Within transition-state theory on HSE06-D3(BJ)//r2SCAN+rVV10, MoOCl4 adsorbed on a full inhibitor layer of bis(dimethylamino)dimethylsilane (bound by SiMe2(NMe2)2 + H* → SiC4H12N* + C2H7N; 2.1 per nm²), less one molecule per cell, on amorphous SiO2 with 4.1 OH per nm² (1.45 nm² cell) (remark: not checked against measurements; its electronic state is in doubt; one patch of a glass that a learned potential made; the adsorbed precursor is ionized, so this holds only at about one per cell; the reference layer relaxed to a lower form; the slab has a lower form; with estimated vibrations) is found to have an Arrhenius parameter E_a of molecular desorption at 400 °C of 0.70 eV, a log10 of the first-order rate constant for molecular desorption in s⁻¹ at 250 °C of 9.8, a log10 of the first-order rate constant for molecular desorption in s⁻¹ at 400 °C of 11.3 and a log10 of the first-order rate constant for molecular desorption in s⁻¹ at 550 °C of 12.3.
(benzene)(1,3-cyclohexadiene)ruthenium adsorbed on a full inhibitor layer of acetylacetone (enol) (bound by Hacac → C5H7O2* + ½ H2; 2.5 per nm²), less one molecule per cell, on bare Ru(0001) slab (1.57 nm² cell) was studied in transition-state theory on rev-vdW-DF2//r2SCAN+rVV10 (remark: not checked against measurements; with estimated vibrations), where its Arrhenius parameter E_a of molecular desorption at 250 °C equals 0.65 eV, its log10 of the first-order rate constant for molecular desorption in s⁻¹ at 150 °C equals 10.1, its log10 of the first-order rate constant for molecular desorption in s⁻¹ at 250 °C equals 11.6 and its log10 of the first-order rate constant for molecular desorption in s⁻¹ at 350 °C equals 12.6.
Within transition-state theory on ωB97M-V//r2SCAN+rVV10, ethanol adsorbed on amorphous Ta2O5 with 4.7 OH per 100 Å² of surface (1.27 nm² cell) (remark: not checked against measurements; one patch of a glass that a learned potential made; the slab has a lower form) is found to have an Arrhenius parameter E_a of molecular desorption at 250 °C of 1.12 eV, a log10 of the first-order rate constant for molecular desorption in s⁻¹ at 150 °C of 3.7, a log10 of the first-order rate constant for molecular desorption in s⁻¹ at 250 °C of 6.2, a log10 of the first-order rate constant for molecular desorption in s⁻¹ at 350 °C of 8.0 and a log10 of the first-order rate constant for molecular desorption in s⁻¹ at 450 °C of 9.2.
Within transition-state theory on optB88-vdW//r2SCAN+rVV10, tricarbonyl(trimethylenemethane)ruthenium adsorbed on a full inhibitor layer of butylphosphonic acid (bound by BuPO3H2 + OH* → PC4H10O3* + H2O; 3.3 per nm²) on amorphous HfO2 with 6.7 OH per 100 Å² of surface (1.19 nm² cell) (remark: not checked against measurements; one patch of a glass that a learned potential made; with estimated vibrations) is found to have an Arrhenius parameter E_a of molecular desorption at 250 °C of 0.65 eV, a log10 of the first-order rate constant for molecular desorption in s⁻¹ at 150 °C of 9.7, a log10 of the first-order rate constant for molecular desorption in s⁻¹ at 250 °C of 11.3 and a log10 of the first-order rate constant for molecular desorption in s⁻¹ at 350 °C of 12.3.
Within transition-state theory on rev-vdW-DF2//r2SCAN+rVV10, Mo(CO)6 adsorbed on a full inhibitor layer of benzenethiol (bound by PhSH → C6H5* + S* + ½ H2; 2.0 per nm²), less one molecule per cell, on bare Mo(110) slab (1.54 nm² cell) (remark: not checked against measurements; the adsorbed molecule has taken so much charge that it has all but reacted; with estimated vibrations) is found to have an Arrhenius parameter E_a of molecular desorption at 250 °C of 4.62 eV, a log10 of the first-order rate constant for molecular desorption in s⁻¹ at 150 °C of -34.6, a log10 of the first-order rate constant for molecular desorption in s⁻¹ at 250 °C of -24.0 and a log10 of the first-order rate constant for molecular desorption in s⁻¹ at 350 °C of -16.9.
Within transition-state theory on r2SCAN+rVV10, MoCl5 adsorbed on a full inhibitor layer of dichlorodimethylsilane (bound by SiMe2Cl2 + H* → SiC2H6Cl* + HCl; 2.6 per nm²) on amorphous Si3N4 with 4.3 NH2 and 4.3 NH per 100 Å² of surface (1.16 nm² cell) (remark: not checked against measurements; its electronic state is in doubt; one patch of a glass that a learned potential made; the slab has a lower form; with estimated vibrations) is found to have an Arrhenius parameter E_a of molecular desorption at 400 °C of 0.47 eV, a log10 of the prefactor of molecular desorption in s⁻¹ at 400 °C of 16.5, a log10 of the first-order rate constant for molecular desorption in s⁻¹ at 250 °C of 12.0 and a log10 of the first-order rate constant for molecular desorption in s⁻¹ at 400 °C of 13.0.
H2O adsorbed on a full inhibitor layer of acetic acid (bound by AcOH → C2H3O2* + ½ H2; 5.6 per nm²) on pristine (100) surface of TiN (1.78 nm² cell) was studied in transition-state theory on r2SCAN+rVV10 (remark: this method missed its lab check on layers' densities and losses), where its Arrhenius parameter E_a of molecular desorption at 250 °C equals 0.63 eV, its log10 of the prefactor of molecular desorption in s⁻¹ at 250 °C equals 15.7, its log10 of the first-order rate constant for molecular desorption in s⁻¹ at 150 °C equals 8.2, its log10 of the first-order rate constant for molecular desorption in s⁻¹ at 250 °C equals 9.7, its log10 of the first-order rate constant for molecular desorption in s⁻¹ at 350 °C equals 10.6 and its log10 of the first-order rate constant for molecular desorption in s⁻¹ at 450 °C equals 11.3.
Butanethiol adsorbed on bare W(110) slab (1.13 nm² cell) was studied in transition-state theory on rev-vdW-DF2//r2SCAN+rVV10 (remark: this method missed its lab check on desorption), where its Arrhenius parameter E_a of molecular desorption at 250 °C equals 1.79 eV, its log10 of the first-order rate constant for molecular desorption in s⁻¹ at 150 °C equals -3.0, its log10 of the first-order rate constant for molecular desorption in s⁻¹ at 250 °C equals 1.1, its log10 of the first-order rate constant for molecular desorption in s⁻¹ at 350 °C equals 3.8 and its log10 of the first-order rate constant for molecular desorption in s⁻¹ at 450 °C equals 5.8.
Within transition-state theory on r2SCAN+rVV10, (1,3-cyclohexadiene)(p-cymene)ruthenium adsorbed on amorphous Al2O3 with 7.2 OH per nm² (1.11 nm² cell) (remark: not checked against measurements; includes a surface proton's move; one patch of a glass that a learned potential made; the slab has a lower form) is found to have an Arrhenius parameter E_a of molecular desorption at 250 °C of 1.16 eV, a log10 of the prefactor of molecular desorption in s⁻¹ at 250 °C of 18.5, a log10 of the first-order rate constant for molecular desorption in s⁻¹ at 150 °C of 4.6, a log10 of the first-order rate constant for molecular desorption in s⁻¹ at 250 °C of 7.3, a log10 of the first-order rate constant for molecular desorption in s⁻¹ at 350 °C of 9.1 and a log10 of the first-order rate constant for molecular desorption in s⁻¹ at 450 °C of 10.4.
HfCl4 adsorbed on a full inhibitor layer of aniline (bound by aniline + OH* → C6H6N* + H2O; 3.8 per nm²), less one molecule per cell, on model ruthenium native oxide, disordered RuO2 on Ru(0001), OH density 3.8 per nm² (1.57 nm² cell) was studied in transition-state theory on optB88-vdW//r2SCAN+rVV10 (remark: not checked against measurements; its electronic state is in doubt; one patch of a glass that a learned potential made; with estimated vibrations), where its Arrhenius parameter E_a of molecular desorption at 250 °C equals 1.45 eV, its log10 of the first-order rate constant for molecular desorption in s⁻¹ at 150 °C equals 1.5, its log10 of the first-order rate constant for molecular desorption in s⁻¹ at 250 °C equals 4.8 and its log10 of the first-order rate constant for molecular desorption in s⁻¹ at 350 °C equals 7.0.
Within transition-state theory on rev-vdW-DF2//r2SCAN+rVV10, MoCl5 adsorbed on a full inhibitor layer of bis(dimethylamino)dimethylsilane (bound by SiMe2(NMe2)2 + 2 H* → SiC4H13N* + C2H7N; 2.0 per nm²) on amorphous WO3 with 4.1 OH/nm² (model of the native oxide on W) (1.46 nm² cell) (remark: not checked against measurements; one patch of a glass that a learned potential made; other bonds change too; with estimated vibrations) is found to have an Arrhenius parameter E_a of molecular desorption at 400 °C of 0.46 eV, a log10 of the first-order rate constant for molecular desorption in s⁻¹ at 250 °C of 12.1 and a log10 of the first-order rate constant for molecular desorption in s⁻¹ at 400 °C of 13.1.
Within transition-state theory on r2SCAN+rVV10, tetrakis(dimethylamido)hafnium adsorbed on a full inhibitor layer of methanesulfonic acid (bound by MeSO3H → CH3SO3* + ½ H2; 5.4 per nm²), less one molecule per cell, on bare Cu(111) slab (1.48 nm² cell) (remark: not checked against measurements; the inhibitors move aside, over an unknown barrier; the reference layer relaxed to a lower form; with estimated vibrations) is found to have an Arrhenius parameter E_a of molecular desorption at 250 °C of 1.17 eV, a log10 of the prefactor of molecular desorption in s⁻¹ at 250 °C of 22.3, a log10 of the first-order rate constant for molecular desorption in s⁻¹ at 150 °C of 8.4, a log10 of the first-order rate constant for molecular desorption in s⁻¹ at 250 °C of 11.1 and a log10 of the first-order rate constant for molecular desorption in s⁻¹ at 350 °C of 12.8.
Tetrakis(dimethylamido)hafnium adsorbed on a full inhibitor layer of pyridine (bound by pyridine + H* → C5H6N*; 1.4 per nm²), less one molecule per cell, on amorphous TiO2 with 4.1 OH per 100 Å² of surface (1.46 nm² cell) was studied in transition-state theory on HSE06-D3(BJ)//r2SCAN+rVV10 (remark: not checked against measurements; one patch of a glass that a learned potential made; with estimated vibrations), where its Arrhenius parameter E_a of molecular desorption at 250 °C equals 2.30 eV, its log10 of the first-order rate constant for molecular desorption in s⁻¹ at 150 °C equals -4.4, its log10 of the first-order rate constant for molecular desorption in s⁻¹ at 250 °C equals 0.8 and its log10 of the first-order rate constant for molecular desorption in s⁻¹ at 350 °C equals 4.4.
HfCl4 adsorbed on a full inhibitor layer of aniline (bound by aniline → C6H6N* + ½ H2; 2.0 per nm²) on bare Co(0001) slab (1.47 nm² cell) was studied in transition-state theory on optB88-vdW//r2SCAN+rVV10 (remark: not checked against measurements; the inhibitors move aside, over an unknown barrier; with estimated vibrations), where its Arrhenius parameter E_a of molecular desorption at 250 °C equals 1.88 eV, its log10 of the first-order rate constant for molecular desorption in s⁻¹ at 150 °C equals -4.9, its log10 of the first-order rate constant for molecular desorption in s⁻¹ at 250 °C equals -0.6 and its log10 of the first-order rate constant for molecular desorption in s⁻¹ at 350 °C equals 2.3.